Calculated properties

interstitial N near the interface of amorphous Al2O3 on amorphous InGa3Zn2O8, 0.7 Å into the amorphous InGa3Zn2O8 from interface 2, bonded to 1 In + 2 O at charge +3, bonded to 1 Ga + 1 O + 2 Zn at charge -1 by HSE06 (remark: one site in one model; one charge is only metastable; the glass itself may hold the carrier; this method missed its lab check) -> thermodynamic charge-state transition energy (0/-1) measured from the valence band top of amorphous InGa3Zn2O8 3.19 eV, energy from the 0/-1 transition level up to the amorphous InGa3Zn2O8 CBM -0.32 eV, thermodynamic charge-state transition energy (0/-1) measured from the valence band top of amorphous Al2O3 2.81 eV, energy from the 0/-1 transition level up to the amorphous Al2O3 CBM 2.63 eV